{"compound": "Zr3Pd4P4", "space_group": "Pm", "method": "DFT-r2SCAN", "R(450 nm) [%]": 46, "R(550 nm) [%]": 50, "R(633 nm) [%]": 51, "R(650 nm) [%]": 50}
{"compound": "TlBe2WF8", "space_group": "R-3", "method": "r2SCAN+U", "shortest Be–F distance [angstrom]": 1.48, "shortest W–F distance [angstrom]": 2.08, "shortest Tl–F distance [angstrom]": 2.91}
{"compound": "β-BaZn2P2", "method": "DFT-r2SCAN", "second-order elastic constant C11 [GPa]": 142, "second-order elastic constant C12 [GPa]": 17.9, "second-order elastic constant C13 [GPa]": 30.3, "second-order elastic constant C33 [GPa]": 108, "second-order elastic constant C44 [GPa]": 23.1, "second-order elastic constant C66 [GPa]": 27.5}
{"compound": "cubic Fe11Si5", "space_group": "Pm-3m, No. 221", "method": "DFT-r2SCAN", "mean atoms-in-molecules (AIM) basin volume for Fe [Å3]": 10.4, "mean atoms-in-molecules (AIM) basin volume for Si [Å3]": 11.0}
{"compound": "tetragonal ZrNb4Ru5", "space_group": "P4/mmm, No. 123", "method": "DFT-r2SCAN", "unscreened plasma energy of the conduction electrons [eV]": 4.91, "smallest principal Drude plasma energy ħω_p [eV]": 4.06, "ħω of the lowest plasmon [eV]": 11.10, "solar absorptivity of the opaque material [%]": 39, "visible light transmittance of a 10 nm film [%]": 15, "hyperbolic spectral bandwidth Δ(ħω) [eV]": 0.00}
{"compound": "monoclinic Cs2NiH4F10", "space_group": "P2_1/c, No. 14", "method": "r2SCAN+U", "formation energy from the elements [eV atom⁻¹]": -2.08}
{"compound": "orthorhombic CuInPoSe", "space_group": "I2_12_12_1, No. 24", "method": "r2SCAN+rVV10", "dip position in the reflection spectrum [nm]": 470, "reflectivity at the bottom of the spectral dip [%]": 29}
{"compound": "monoclinic Y4Ge5Si2", "space_group": "P2/m, No. 10", "method": "DFT-r2SCAN", "Fermi-level density of states [per eV per atom]": 0.28}
{"compound": "monoclinic Rb5AuO", "space_group": "C2/c, No. 15", "method": "DFT-r2SCAN", "mean atoms-in-molecules (AIM) basin volume for Rb [Å3]": 45.2, "mean atoms-in-molecules (AIM) basin volume for Au [Å3]": 63.4, "mean atoms-in-molecules (AIM) basin volume for O [Å3]": 23.1}
{"compound": "Ba2Ag3ZnAl4", "space_group": "P-4m2", "method": "DFT-r2SCAN", "formation energy from the elements [eV atom⁻¹]": -0.21}
{"compound": "monoclinic Tl3SmBi2Se6", "space_group": "C2/m, No. 12", "method": "r2SCAN+rVV10", "effective mass of electrons [m₀]": 0.24}
{"compound": "cubic Co3InC", "space_group": "Pm-3m, No. 221", "method": "DFT-r2SCAN", "formation energy from the elements [eV atom⁻¹]": 0.10}
{"compound": "tetragonal Mg4AuBi", "space_group": "P4/mmm, No. 123", "method": "DFT-r2SCAN", "5d-projected electron count per Au site in the occupied bands": 9.8, "mean energy of the filled gold 5d states measured from the Fermi level [eV]": -5.12, "6s-projected electron count per Bi site in the occupied bands": 1.9, "mean energy of the filled bismuth 6s states measured from the Fermi level [eV]": -11.31, "6p-projected electron count per Bi site in the occupied bands": 4.9, "mean energy of the filled bismuth 6p states measured from the Fermi level [eV]": -2.72}
{"compound": "orthorhombic TiPtIn2", "space_group": "Cmcm, No. 63", "method": "DFT-r2SCAN", "formation energy from the elements [eV atom⁻¹]": -0.40}
{"compound": "MgNi9Ge2", "space_group": "P4/mmm", "method": "DFT-r2SCAN", "shortest Ni–Ge distance [angstrom]": 2.47, "shortest Ni–Ni bond length [angstrom]": 2.48, "shortest Mg–Ni distance [angstrom]": 2.52}
{"compound": "monoclinic Y3Ag4Ga2", "space_group": "C2/m, No. 12", "method": "DFT-r2SCAN", "gallium electric field gradient (Vzz) [×10²¹ V/m²]": 9.97, "EFG asymmetry parameter η at the Ga site": 0.10, "unsigned quadrupole coupling constant (QCC) of Ga [MHz]": 41.2, "max. NQR freq. (Ga) [MHz]": 20.6}
{"compound": "monoclinic C2H4N8O2Zn", "space_group": "C2/c, No. 15", "method": "r2SCAN+rVV10", "effective mass of electrons [m₀]": 5.00}
{"compound": "orthorhombic Ho2Pt", "space_group": "Pnma, No. 62", "method": "DFT-r2SCAN", "interband ε2 at 0.5 eV": 70, "interband ε2 at 0.75 eV": 40, "interband ε2 at 1 eV": 21, "interband ε2 at 1.25 eV": 14, "interband ε2 at 1.5 eV": 14, "interband ε2 at 2 eV": 18}
{"compound": "trigonal SrPdPtO6", "space_group": "P312, No. 149", "method": "DFT-r2SCAN", "valence-band separation Ev1 − Ev2 within the VBM spin channel [eV]": 0.09}
{"compound": "monoclinic Ra2Cu(OH)6", "space_group": "P2_1/c, No. 14", "method": "r2SCAN+U", "size of the spin moment per copper atom with spin-orbit interaction included [μB]": 0.70, "spin contribution to the total magnetic moment with SOC [μB per formula unit]": 1.00}
{"compound": "trigonal SmH3", "method": "DFT-HSE06", "remark": "4f levels left out", "computed Eg^dir [eV]": 0.43}
{"compound": "monoclinic SrNb2O6", "space_group": "C2/m, No. 12", "method": "DFT-r2SCAN", "effective electron mass in the b direction [m₀]": 0.61, "effective mass of conduction electrons along a direction inclined 4° to the reciprocal lattice vector a* [m₀]": 1.6, "electron effective mass along a direction 4° from [001] [m₀]": 6.7}
{"compound": "trigonal Pb2EuS3", "space_group": "P-3m1, No. 164", "method": "r2SCAN+rVV10", "solar absorptivity of the opaque material [%]": 70, "visible light transmittance of a 10 nm film [%]": 68, "hyperbolic spectral bandwidth Δ(ħω) [eV]": 0.00, "absorptive part ε2 of the interband dielectric function averaged from 800 to 2500 nm": 4.1}
{"compound": "TiFeCuGa", "space_group": "F-43m", "method": "DFT-r2SCAN", "remark": "metallic, and in good metals electrons carry most of the heat", "bulk-to-shear modulus ratio": 2.17, "longitudinal sound velocity [km/s]": 5.65, "transverse acoustic velocity [km/s]": 3.02, "average speed of sound [km/s]": 3.37, "T_Debye [K]": 425, "minimum lattice thermal conductivity [W m⁻¹ K⁻¹]": 1.2}
{"compound": "monoclinic Cs3La2YTe6", "space_group": "C2/m, No. 12", "method": "r2SCAN+rVV10", "lanthanum electric field gradient (Vzz) [×10²¹ V/m²]": 2.33, "EFG asymmetry parameter η at the La site": 0.07, "unsigned quadrupole coupling constant (QCC) of La [MHz]": 11.6, "max. NQR freq. (La) [MHz]": 2.48, "yttrium electric field gradient (Vzz) [×10²¹ V/m²]": 0.29, "EFG asymmetry parameter η at the Y site": 0.61}
{"compound": "triclinic FrMn2O4", "space_group": "P-1, No. 2", "method": "r2SCAN+U", "valence-band separation Ev1 − Ev2 within the VBM spin channel [eV]": 1.13}
{"compound": "KCu2InF8", "space_group": "I422", "method": "r2SCAN+U", "⟨q_Bader⟩(K) [e]": 0.90, "⟨q_Bader⟩(Cu) [e]": 1.42, "⟨q_Bader⟩(In) [e]": 2.25, "⟨q_Bader⟩(F) [e]": -0.75}
{"compound": "hexagonal Ti4GaSbN2", "space_group": "P-6m2, No. 187", "method": "DFT-r2SCAN", "3d-projected electron count per Ti site in the occupied bands": 2.8, "mean energy of the filled titanium 3d states measured from the Fermi level [eV]": -2.65, "4s-projected electron count per Ga site in the occupied bands": 1.2, "mean energy of the filled gallium 4s states measured from the Fermi level [eV]": -6.22, "4p-projected electron count per Ga site in the occupied bands": 2.3, "mean energy of the filled gallium 4p states measured from the Fermi level [eV]": -2.69}
{"compound": "rhombohedral K4CeY3Te8", "space_group": "R-3m, No. 166", "method": "r2SCAN+rVV10", "in-plane (ab) electron effective mass [m₀]": 1.9, "effective mass of electrons along the crystallographic c axis [m₀]": 2.9}
{"compound": "triclinic C7H13EuN2O12", "space_group": "P-1, No. 2", "method": "r2SCAN+rVV10", "bulk-to-shear modulus ratio": 2.97, "longitudinal sound velocity [km/s]": 4.38, "transverse acoustic velocity [km/s]": 2.11, "average speed of sound [km/s]": 2.38, "T_Debye [K]": 340, "minimum lattice thermal conductivity [W m⁻¹ K⁻¹]": 1.1}
{"compound": "tetragonal YMn2GeSi", "space_group": "I4mm, No. 107", "method": "DFT-r2SCAN", "B0 [GPa]": 90}
{"compound": "orthorhombic YRuAl", "space_group": "Pnma, No. 62", "method": "DFT-r2SCAN", "shortest Ru–Al distance [angstrom]": 2.58, "shortest Y–Ru distance [angstrom]": 2.90}